First-principles data

HSE predicts that a single oxygen vacancy with an added NH unit near the amorphous SiO₂/amorphous InGaZnO₄ heterointerface (0.8 Å into the a-InGaZnO₄ from interface 1) (remark: one site in one model; a metastable level; includes a wider rearrangement of the stack; this method missed its lab check) has a (+2/+1) charge transition level above the a-InGaZnO₄ VBM of 1.69 eV.